First-principles data

- gas-phase dissociative ionization e⁻ + NEt2 → NEt + C2H5⁺ + 2 e⁻, parent molecule: diethylaminyl radical: B2GP-PLYP-D3(BJ)//ωB97X-D3(BJ) (remark: not checked against measurements) 0 K thermochemical threshold energy 11.14 eV